* Ni3Al in Pm-3m, randomly placed Ni atoms on Al sites, 5.8 per 100 lattice sites, or 23% of the Al sites, begun with parallel moments: LDA on PBEsol geometries (remark: any ferromagnetism of this host is weak, and may not be real) mean absolute value of the on-site magnetic moments mi 0.22 μB, max. abs. site magnetic moment 0.51 μB
* CoAl in Pm-3m, randomly placed Al vacancies, 6.1 per 100 lattice sites, or 12% of the Al sites, begun with parallel moments: r2SCAN on PBEsol geometries (remark: some moments ended antiparallel, which may not be the lowest order; not fully relaxed; this functional tends to overestimate metals' moments) mean absolute value of the on-site magnetic moments mi 0.12 μB, max. abs. site magnetic moment 1.76 μB
* Co in P63/mmc, randomly placed interstitial N atoms, 12.0 per 100 lattice sites, begun with parallel moments: PBEsol mean absolute value of the on-site magnetic moments mi 1.21 μB, max. abs. site magnetic moment 1.76 μB